DFT results

PBE+D3(BJ) gives the (100) surface of AgAl3 (space group C2/m) (4.8 Å film) (remark: doubtful: it includes the strain energy of another functional's geometry) a specific surface energy of 1.12 J/m².
PET-MAD-S 1.6 (machine-learned potential) predicts that a neutral vacant hafnium site in HfZrTiN3 (space group P3m1, trigonal) (relative to the pure elements, supercell of 24 atoms) has an E_form of 2.65 eV.
PET-OMat-S (machine-learned potential) predicts that chromium replacing molybdenum in MoRu (space group P-6m2, hexagonal) (1 in every 18 substituted) has a substitutional energy of 0.15 eV.
r2SCAN meta-GGA gives oxygen replacing nitrogen in rock-salt ZrN (1 in every 16 substituted) a near-Fermi-level density of states (DOS, window half-width ≈ 0.4 eV) of 0.304 states/eV per atom.
HSE06@PBE gives the (110) face of AlAs (10.0-Å-thick slab) a calculated band-gap energy of 1.38 eV. In the lab, bulk AlAs (zincblende, F-43m) shows a band gap of 2.15 eV (300 K, indirect).
PBE+D3 gives a 2D form of BiSbTe3 (space group P2_1/m, monoclinic) (thickness of 2 layers) an ionization potential of 4.86 eV.
DFT (PBE) predicts that CoCuAl2 (space group P4/mmm, tetragonal) has a near-Fermi-level density of states (DOS, window half-width ≈ 0.4 eV) of 0.380 states/eV per atom, a spin polarization ratio near the Fermi energy of -0.38 % and a largest local magnetic moment (spin contribution) of 0.541 μB.
SevenNet-l3i5 (machine-learned potential) predicts that Nb2W2Mo (space group C2/m, monoclinic) has a mean atomic volume of 16.9 Å3/atom.
PW91 predicts that a (001)-cut slab of CuAuSn (~13 Å thick, outermost Sn replaced by Sb) has an E_vac − EF of 4.72 eV.
r2SCAN meta-GGA gives InGa3Al2P6 (space group P1) a heat of formation of -0.56 eV atom⁻¹.
DFT-LDA gives Ti3O5 (space group Cmcm, orthorhombic) a heat of formation of -3.34 eV atom⁻¹. In experiments on Ti3O5 (C2/m), the formation enthalpy is -2450 kJ/mol (298 K).
PBE+D3(BJ) predicts that a 2D form of rhombohedral Bi2Se3 (thickness of 3 layers) has a cleavage energy Ecl of 0.41 J/m².
DFT (PBE) gives the (001) surface of CdSbS2Cl (space group Pnma) (6.4 Å film) a specific surface energy of 0.26 J/m².
rev-vdW-DF2 predicts that CrOCl (space group Pmmn) has a mean atomic volume of 15.8 Å3/atom.
PBE+D3(BJ) predicts that aluminum replacing niobium in TaNbS3Se (space group P3m1, trigonal) (1 in every 4 substituted) has a near-Fermi-level density of states (DOS, window half-width ≈ 0.4 eV) of 0.563 states/eV per atom.
MACE-MPA-0 (machine-learned potential) predicts that Ta2TiC3 (space group Immm, orthorhombic) has a formation energy referenced to the Fm-3m phases of TaC and TiC of -64.37 meV/atom.
PBE+D3(BJ) predicts that a 2D form of SnGeSe3S has an ionization potential of 6.02 eV.
DFT-LDA gives a 2D form of BP (space group Fmm2, orthorhombic) (thickness of 3 layers) an electron affinity (EA) of 4.76 eV.
revTPSS gives gallium replacing aluminum in TaOs2Al (space group Fm-3m, cubic) (1 in every 8 substituted) (remark: doubtful: it includes the strain energy of another functional's geometry) a substitutional energy of 0.76 eV.
r2SCAN meta-GGA predicts that the (101) face of defect stannite ZnGa2S4 (18.6-Å-thick slab) has an ionization potential of 6.55 eV.
DFT (PBE) gives a (10-11) film of LiNbO3 (about 9 Å thick, with S for the outermost O) a mean NN distance of 1.951 Å, a separation of the outermost nuclei along the surface normal of 9.242 Å and a nearest-neighbor distance between a substituted site and the rest of the film of 2.223 Å.
PET-OMAD-S (machine-learned potential) predicts that a 2D form of PdTaNbS6 has an alloy formation energy referenced to the corresponding PdNb2S6 and PdTa2S6 sheets of -0.850 meV/atom.
vdW-DF-cx gives the (11-20) surface of SrSi2 (space group P-3m1) (7.9 Å film) (remark: doubtful: it includes the strain energy of another functional's geometry) a specific surface energy of 0.85 J/m².
r2SCAN meta-GGA predicts that carbon replacing nitrogen (next to 1 Ga, 2 Mg and 1 Sn) in MgScGaSnN4 (space group Pm, monoclinic) (at a (100) biaxial strain of +3.6% (ordered structure's axes), site fraction 1/16) (remark: doubtful: it includes the strain energy of another functional's geometry) has a substitutional energy of 3.51 eV.
PET-OMAD-S (machine-learned potential) predicts that the (0001) face of rhombohedral Sb (space group R-3m, rhombohedral) (11.0-Å-thick slab) has a specific surface energy of 0.28 J/m².
PET-OMAD-S (machine-learned potential) predicts that the (11-20) face of L11 AgSbTe2 (6.4-Å-thick slab) has a specific surface energy of 0.50 J/m².
TPSS predicts that Ti2WMoS8 (space group Pmm2, orthorhombic) (remark: doubtful: the average over energy may be far from the value at the Fermi level itself, and can even change the other way) has a near-Fermi-level density of states (DOS, window half-width ≈ 0.4 eV) of 0.514 states/eV per atom.
optB88-vdW predicts that a (110)-cut slab of SrF2 (film thickness ~8 Å) has an electron affinity (EA) of 1.17 eV.
DFT (PBEsol) gives the (10-10) face of InBi (space group P6_3/mmc, hexagonal) (14.4-Å-thick slab) an E_vac − EF of 4.28 eV.
DFT (PBEsol) gives the (11-20) face of CdHgSSe (space group R3m, rhombohedral) (8.5-Å-thick slab) an electron affinity (EA) of 4.63 eV.
PW91 gives the (100) face of YSc2InN4 (space group I-4m2, tetragonal) (4.6-Å-thick slab) (remark: doubtful: it includes the strain energy of another functional's geometry) a specific surface energy of 0.89 J/m².
DFT (PBEsol) predicts that the (11-20) surface of Cd3HgSeTe3 (space group R3m) (6.8 Å film) has an electron affinity (EA) of 3.98 eV.